Simulation summary

LiO (Pnma) by r2SCAN+rVV10 → formation enthalpy -1.55 eV atom⁻¹; vs experimental value: Li2O2 (P63/mmc): formation enthalpy -634.3 kJ/mol (298.15 K)
Co2Ni3Cu2 (I4mm), (100) surface, 4.9 Å film by PET-OMat-S (machine-learned potential) → specific surface energy 2.11 J/m²
PtAgCu5Al (R3m) by GGA-PBEsol → lowest zone-centre optic mode frequency (negative when imaginary) 80.63 cm⁻¹
CsAcS2 (R3m), (11-20) surface, 4.4 Å film by HSE06 hybrid DFT → specific surface energy 0.45 J/m²